First-principles data

Formula; Case; Theory; Remark; s-orbital spin population in the atom's PAW sphere [electrons]; l = 1 projected spin population in the atom's PAW augmentation sphere [electrons]; n_d↑ − n_d↓ in the atom's PAW sphere [electrons]
low-density a-InGaZnO₄ (ρ = 5.24 g/cm³); "In atom (neighbours O at 2.10, 2.21, 2.27, 2.27, 2.27 and 2.43 Å; H at 2.31 Å; nearest metal Zn at 3.01 Å; 2.31 Å from the defect) at an O vacancy holding one H (charge 0; as H on metal; the missing O was bonded to 2 In and 1 Zn; nearest metals In at 1.8 Å, In at 1.9 Å, Zn at 2.2 Å, Zn at 2.5 Å and In at 3.5 Å)"; LAK on r2SCAN geometries; "a learned potential made the glass; this form is never the stable one in HSE06"; 0.006; 0.003; 0.001